{"compound": "SnSi3CGe3", "space_group": "Cm", "system": "-0.75% biaxial strain in the (010) plane", "method": "GGA-PBEsol", "density of states within about 0.2 eV of the Fermi level [states/eV per atom]": 0.179, "energy relative to the unstrained cell [meV/atom]": 1.067, "mean in-plane stress, positive in tension [GPa]": -1.159}
{"compound": "GaScO3", "space_group": "R3c", "method": "GGA-PBE", "computed band gap [eV]": 4.0}